| compound | space group | functional | result |
|---|---|---|---|
| Ni₅IrGe₂ | Pbam, orthorhombic | r2SCAN | magnetisation 0.15 T; spin polarisation at Fermi level -64 % |
| Au₂In₂Ga | P2₁/m, monoclinic | r2SCAN | colour CIELAB (L*) 87; colour CIELAB (a*) -1; colour CIELAB (b*) -3; colour CIELAB (C*) 3 |
| MgPd₂Sb | P4/mmm, tetragonal | r2SCAN | calculated band gap with spin-orbit coupling 0.00 eV |
| Sr₂MnAlTe₅ | Cmc2₁, orthorhombic | r2SCAN+rVV10 | sizes of spin moments (with spin-orbit coupling, Mn) 4.19 μB; net spin moment (with spin-orbit coupling) 4.06 μB per formula unit |